Calculated properties

TiC in Fm-3m, I migration by the interstitial mechanism, at rest I takes a site of C and pushes that atom out
functional: r²SCAN
remark: not checked against measurements; the small cell strains the interstitial, raising its energy; the small cell strains the saddle, raising its energy; a lower path may have been missed
migration barrier for diffusion in three dimensions (without zero-point energy): 5.75 eV
migration barrier for diffusion in three dimensions (with zero-point energy): 5.74 eV

RuSi in No. 221, I_{i} diffusion, at the energy minimum I displaces one Si atom and sits on its lattice site
functional: RPBE on rescaled r2SCAN geometries
remark: not checked against measurements; the small cell strains the interstitial, raising its energy; the small cell strains the saddle, raising its energy
migration barrier for diffusion in three dimensions (without zero-point energy): 1.71 eV
migration barrier for diffusion in three dimensions (with zero-point energy from r2SCAN): 1.71 eV

TiSi in Pnma, He migration by the interstitial mechanism
functional: r2SCAN+rVV10 on rescaled r2SCAN geometries
remark: not checked against measurements
migration barrier for diffusion in three dimensions (without zero-point energy): 1.04 eV
migration barrier for diffusion in three dimensions (with zero-point energy from r2SCAN): 1.07 eV

Pd in No. 225, Ar_{i} diffusion, at the energy minimum Ar displaces one Pd atom and sits on its lattice site
functional: r2SCAN+rVV10 on rescaled r2SCAN geometries
remark: not checked against measurements; run without spin, though r2SCAN would give the crystal moments; the small cell strains the interstitial, raising its energy; the small cell strains the saddle, raising its energy; a lower path may have been missed; reaching this path from the most stable site may cost more
migration barrier for diffusion in three dimensions (without zero-point energy): 0.15 eV
migration barrier for diffusion in three dimensions (with zero-point energy from r2SCAN): 0.15 eV

ZrSi2 in Cmcm, C migration by the interstitial mechanism
functional: r2SCAN+rVV10 on rescaled r2SCAN geometries
remark: not checked against measurements; the barrier for three-dimensional diffusion is at rougher settings; one hop wasn't confirmed by a DFT saddle, so a barrier may be higher
migration barrier for diffusion in three dimensions (without zero-point energy): 1.60 eV
migration barrier for diffusion in three dimensions (with zero-point energy from r2SCAN): 1.54 eV

N2TaTi in No. 141, O_{i} diffusion, O kicks out N and takes its lattice site en route
functional: r²SCAN
remark: not checked against measurements; the real crystal is probably full of vacancies, unlike this ideal one
migration barrier for diffusion in three dimensions (without zero-point energy): 1.05 eV
migration barrier for diffusion in three dimensions (with zero-point energy): 1.02 eV

Hf in No. 194, Cl_{i} diffusion
functional: PBEsol on rescaled r2SCAN geometries
remark: not checked against measurements
migration barrier for diffusion in three dimensions (without zero-point energy): 2.07 eV
migration barrier for diffusion in three dimensions (with zero-point energy from r2SCAN): 2.05 eV